r2SCAN predicts that Hf₇Al₆ in R3̄m, no. 166 has a mean atomic volume of 18.9 Å^3/atom. HSE06 gives Ca₂SnS₄ in Cmmm, no. 65 a theoretical band-gap energy of 2.06 eV. Experiment gives Ca2SnS4 (orthorhombic) a band gap of 2.32 eV.